Computed values

We ran LAK on r2SCAN geometries on an O atom (bonded to 1 In and 2 Ga at 1.84 to 2.25 Å) in amorphous In-Ga-Zn oxide (In:Ga:Zn = 1:4:1) (defect-free, quenched sample 2) (remark: such values missed their lab check; a learned potential made the glass) and found that its C_Q(¹⁷O) is -4.98 MHz.
When an O atom (bonded to 1 In and 2 Zn; 1.86 Å from the defect) at interstitial H (charge -1; as a hydroxyl; nearest metals Zn at 2.4 Å, Zn at 2.4 Å, Zn at 2.6 Å, In at 2.6 Å and In at 2.7 Å) in amorphous mixed oxide of indium, gallium and zinc in the atomic proportions 3:1:2 is calculated with HSE06 on r2SCAN geometries (remark: such values missed their lab check; a learned potential made the glass; it may ionize in a larger cell; metals trap two of the electrons, and in HSE06 such forms are almost never as stable as charge +1), the C_Q(¹⁷O) is 4.50 MHz.
When an O atom (bonded to 1 In and 2 Ga; 3.39 Å from the defect) at an O vacancy (charge 0; the missing O was bonded to 3 Ga; nearest metals Ga at 1.4 Å, Ga at 1.7 Å, Ga at 1.9 Å, Zn at 3.5 Å and Zn at 3.5 Å) in amorphous mixed oxide of indium, gallium and zinc in the atomic proportions 1:3:2 is calculated with HSE06 on r2SCAN geometries (remark: such values missed their lab check; a learned potential made the glass; the sign means little, as η is near 1), the C_Q(¹⁷O) is -3.66 MHz.
When an O atom (neighbours Ga at 1.84 Å (which has 4 O), Zn at 1.92 Å (4 O), Zn at 1.98 Å (4 O); 2.78 Å from the defect) at interstitial H (charge -1; as H on metal; nearest metals Zn at 1.6 Å, Ga at 2.6 Å, Ga at 2.7 Å, Ga at 3.1 Å and Ga at 3.1 Å) in amorphous mixed oxide of indium, gallium and zinc in the atomic proportions 2:3:1 is calculated with HSE06 on r2SCAN geometries (remark: such values missed their lab check; a learned potential made the glass; usually not the lowest form at this charge), the C_Q(¹⁷O) is 5.17 MHz and the EFG asymmetry parameter η is 0.15.
When an O atom (bonded to 2 In and 2 Zn at 1.93 to 2.24 Å) in amorphous mixed oxide of indium, gallium and zinc in the atomic proportions 5:1:6 (quenched sample no. 2, free of defects) is calculated with LAK on r2SCAN geometries (remark: such values missed their lab check; a learned potential made the glass; the sign means little, as η is near 1), the C_Q(¹⁷O) is 2.01 MHz.
We ran HSE06 on r2SCAN geometries on an O atom (bonded to 1 In, 1 Ga and 2 Zn at 1.95 to 2.16 Å) in amorphous mixed oxide of indium, gallium and zinc in the atomic proportions 1:1:2 (quenched sample no. 4, free of defects) (remark: such values missed their lab check; a learned potential made the glass) and found that its C_Q(¹⁷O) is -2.25 MHz.
When an O atom (bonded to 1 Ga and 2 Zn; 2.57 Å from the defect) at an O vacancy (charge 0; the missing O was bonded to 2 Ga and 2 Zn; nearest metals Ga at 1.4 Å, Ga at 1.6 Å, Zn at 2.3 Å, Zn at 2.8 Å and Zn at 2.9 Å) in amorphous GaZnO_x (Ga/Zn = 1/1) is calculated with LAK on r2SCAN geometries (remark: such values missed their lab check; a learned potential made the glass), the C_Q(¹⁷O) is 5.08 MHz.
When an O atom (bonded to 3 In and 1 Ga; 3.11 Å from the defect) at an O vacancy holding one H (charge +1; as H on metal; the missing O was bonded to 2 In and 1 Ga; nearest metals In at 2.0 Å, Ga at 2.0 Å, In at 2.1 Å, Ga at 3.0 Å and In at 3.5 Å) in InGaZnO4 in a low-density amorphous state at 5.24 g/cm³ is calculated with HSE06 on r2SCAN geometries (remark: such values missed their lab check; a learned potential made the glass), the C_Q(¹⁷O) is 3.92 MHz.